Task: estimate the r2SCAN+rVV10 result for the etch step *Ga + *NH2 + HF(g) → *Ga-F + NH3(g) (HF turning NH2 into NH3) on GaN(10-10) facet whose top Ga atoms each carry one NH<sub>2</sub> and whose top N atoms each carry one H (supercell cross-section 0.99 nm²) (remark: not checked against measurements; a barrierless path may exist; a higher saddle may lie on the way; the saddle covers only a later part of the step).
Answer: E<sub>a</sub> from the start of the path 0.54 eV and relative TS energy (separated reactants = 0) -0.65 eV

Task: estimate the HSE06-D3(BJ)//r2SCAN+rVV10 result for the reaction AsH3(g) → AsH2* + H* (dissociative adsorption) at the two atoms of one dimer (bare Ge and bare Ge) on bare Si(001)-2×1 capped with three atomic layers of Ge (periodic surface cell, 2.36 nm²) (remark: r2SCAN+rVV10 missed its lab check on barriers).
Answer: surface reaction barrier from the adsorbed reactant, E<sub>act</sub> 0.90 eV, saddle-point energy relative to the separated reactants -0.11 eV and activation energy for the back reaction 1.72 eV